First-principles data

P21/c monoclinic phase of ZrO2 with Sn dopants occupying 25% of cation sites, unstressed, disorder represented by a single Zr24Sn8O64 quasirandom cell | HSE06 on r2SCAN+rVV10 geometries (remark: not checked against measurements) | calculated VBM–CBM gap (counting any defect levels) 5.0 eV
amorphous In-Ga-Zn oxide (In:Ga:Zn = 1:1:2), O atom (bonded to 1 Ga and 2 Zn; 2.74 Å from the defect) at interstitial H (charge -1; as H on metal; nearest metals Zn at 1.7 Å, In at 2.0 Å, Zn at 2.5 Å, Ga at 3.1 Å and Zn at 3.1 Å) | r2SCAN (remark: not checked against measurements; a learned potential made the glass; usually not the lowest form at this charge; without the cell's charged background, about 0.2 eV higher per unit of positive charge; with the core hole its sign may differ) | initial-state O 1s core-level binding energy shift relative to the O average in the defect-free film -0.32 eV | initial-state chemical shift of the O 1s XPS binding energy from the same atom's defect-free value -0.14 eV
alpha-gallium(III) nitride, Fe–S complex (Fe(Ga)–S(N)), charge +1, C3v symmetry, atom: the defect's S, with 3 Ga and 1 Fe as neighbours | r2SCAN | Einstein frequency along the stiffest axis (all other atoms fixed) 368 cm^-1 | ν̃_E (intermediate-stiffness axis, all other atoms fixed) 367 cm^-1 | Einstein-oscillator wavenumber ν̃_E for one atom vibrating along its axis of smallest force constant in an otherwise rigid lattice 366 cm^-1
F(ads) on bare Cu(100), atomic adsorption, areal density of adsorbates: 0.99 nm⁻² | rev-vdW-DF2 (remark: the same calculation in r2SCAN+rVV10 missed its lab check) | ΔE_ads (negative means binding) -4.21 eV | adsorption energy relative to ½ F2 -3.03 eV
[Al(C5H7O2)(H2O)4]²⁺(aq), octahedral, singlet, ligand bound by 2 carbonyl O; ligand, in any protonation state: acetylacetonate | ωB97M-V/SMD//B3LYP-D4 with no outer waters | lowest Wiberg bond order from Al to the ligand's carbonyl O 0.44 | highest Wiberg bond order from Al to the ligand's carbonyl O 0.45 | lowest Al–OH2 Wiberg bond index 0.35 | largest Al–water Wiberg bond order 0.36
rearranged form of bare β-Si3N4(0001), after replacing 2 N by 3 O at 1.3 places per nm², reaction 2 N(surface) + 3 H2O(g) → 3 O(surface) + 2 NH3(g), surface unit cell of 1.50 nm² | rev-vdW-DF2//r2SCAN+rVV10 (remark: not checked against measurements; a rebuilt layer, which a real surface needn't reach; its edge-sharing tetrahedra may be unusually reactive) | mean ΔE_rxn from zero up to this coverage -4.71 eV | ΔE_r averaged over the coverage interval starting at 0.7 nm⁻² and ending at this coverage -5.07 eV
amorphous InGaZnO4, In atom (neighbours O at 2.09, 2.09, 2.14 and 2.30 Å; H at 1.84 Å; nearest metal Ga at 3.14 Å; 1.84 Å from the defect) at an O vacancy holding one H (charge -1; as H on metal; the missing O was bonded to 1 In, 2 Ga and 1 Zn; nearest metals Ga at 2.0 Å, Zn at 2.0 Å, Ga at 2.2 Å, In at 2.4 Å and Zn at 3.3 Å) | LAK ΔSCF on r2SCAN geometries (remark: not checked against measurements; a learned potential made the glass; it may ionize in a larger cell; metals trap two of the electrons, and in HSE06 such forms are almost never as stable as charge +1; without the cell's charged background, about 0.2 eV higher per unit of positive charge) | core-electron binding energy shift ΔCEBE of In 3d from the In mean in the defect-free film -0.46 eV
aqueous oxidation of the Ge-Ge bond of Ge(GeH3)(SiH3)(OH)-GeH3 (a cluster model of SiGe) by peracetic acid, oxidation in a single elementary step, 1 molar etchant, 3 more waters included explicitly | r2SCAN-D4/SMD//B3LYP-D4 (remark: this method missed its lab check) | G(reactant complex) − G(separated reactants) at 25 °C 16.0 kJ mol⁻¹ | Gibbs energy of the transition state relative to the separated reactants (3 Ge-O bonds form, Ge-Ge breaks and O-O breaks, 25 °C) 74.0 kJ/mol | G_rel of the product complex (25 °C, reference: infinitely separated reactants) -345.7 kJ mol⁻¹
adsorbed RuF2 + adsorbed H → adsorbed RuF + adsorbed HF on Ru/Si-terminated CsCl-type RuSi(110) | optB88-vdW//rev-vdW-DF2 (remark: the same calculation in rev-vdW-DF2 missed its lab check) | activation energy relative to the separately adsorbed reactants 0.77 eV
HfZrO4 (HZO) (Pc), Al on the Zr site, polar orthorhombic phase, Hf and Zr in alternate (001) planes, charge +1, spin 1, about C1 symmetry, nucleus: O with 2 Zr at 2.00 to 2.25 Å and 1 Hf at 2.13 Å, 2.69 Å from the atom with the most spin | DD-PBE0 on HSE06 geometries (remark: a lower, rearranged state exists) | isotropic part of the ¹⁷O hyperfine tensor -4.30 MHz | oxygen-17 anisotropic hyperfine constant b, defined by A∥ = a + 2b -4.38 MHz | ¹⁷O quadrupole coupling constant 1.57 MHz | local spin population from Voronoi analysis 0.049 electrons
monoclinic zirconium oxide, Cl–H complex (Cl(O)–H(i)), charge state 0, at the O site coordinated by 3 Zr at 2.05–2.16 Å | r2SCAN | QTAIM charge of a single Zr atom 2.0 Å away from the defect centre 2.52 e | QTAIM charge of a single Zr atom 2.1 Å away from the defect centre 2.61 e | QTAIM charge of a single O atom 2.4 Å away from the defect centre -1.35 e | QTAIM charge of a single Zr atom 2.6 Å away from the defect centre 2.59 e | O Bader charge averaged over 2 atoms located 2.7 Å from the center of the defect -1.30 e | O Bader charge averaged over 2 atoms located 3.0 Å from the center of the defect -1.29 e
NiO(tmeda) adsorbed on Ni(111), tmeda: tetramethylethylenediamine | rev-vdW-DF2 | shortest Ni-Ni bond length at the adsorbate/surface interface 2.48 angstrom | minimum bond length from adsorbed-species oxygen to surface nickel 1.87 angstrom | length of the longest Ni-N bond within the adsorbed species 2.09 angstrom | length of the longest C-N bond within the adsorbed species 1.49 angstrom | carbon–carbon bond length in the adsorbate 1.51 angstrom | internal Ni-O bond length of the adsorbate 1.83 angstrom
Cl adatom on clean TiC(100), areal density of adsorbates: 0.82 nm⁻² | r2SCAN+rVV10 | adsorbate net charge from Bader analysis -0.65 e | adsorbate-induced work-function shift, Δφ 0.77 eV | absolute Hirshfeld spin moment of the adsorbate 0.00 Bohr magnetons
vacuum-separated HfO2 (101) slab containing 5 cation planes and constructed from the tetragonal structure (space group P42/nmc), Miller indices referred to a 3.6 × 3.6 × 5.2 Å cell, 1 NH3 adsorbed per 45 Å² surface cell on each side | one-shot HSE06 on r2SCAN+rVV10 orbitals and geometries (remark: not checked against measurements; it may have no barrier to the lower form; sensitive to the arrangement of H; only metastable) | ΔIP vs. bare film (bulk VBM reference, mean of both surfaces) -1.38 eV
α-Ga2O3 (R-3c), interstitial Al, with the pure elements as reservoirs | r2SCAN with HSE06 band edges (remark: a lower state may be missing; an unsure finite-size correction; not checked against measurements) | formation energy for E_F in the middle of the band gap -3.42 eV | ground-state defect charge for E_F − E_V = E_g/2 3 e
Ni3Si (trinickel silicide) (Pm-3m), Si-site vacancy | RPBE + dilute-defect thermodynamics (remark: not checked against measurements; it's magnetic in only some functionals) | effective defect formation energy in the stoichiometric compound at low temperature 1.88 eV